Simulation summary

Calculations on a short-circuited metal-insulator-metal stack (metal: Mo(110), insulator: wurtzite Al0.67Sc0.33N(0001)) (8 cation planes thick, ordered alloy with zigzag chains of the rarer cation, bcc Mo strained to fit the film, abrupt single-domain model, with Pt in place of the metal of the electrode's first plane at its top interface, polarized away from the top interface, planes counted from the interface that the polarization points away from) with r2SCAN+rVV10 (remark: not checked against measurements; an electrode reconstructed) yield an out-of-plane polar cation–anion displacement in cation layer 1 of 0.45 Å, an out-of-plane polar cation–anion displacement in cation layer 2 of 0.48 Å, an out-of-plane polar cation–anion displacement in cation layer 3 of 0.48 Å, an out-of-plane polar cation–anion displacement in cation layer 4 of 0.49 Å, an out-of-plane polar cation–anion displacement in cation layer 5 of 0.49 Å and an out-of-plane polar cation–anion displacement in cation layer 6 of 0.49 Å.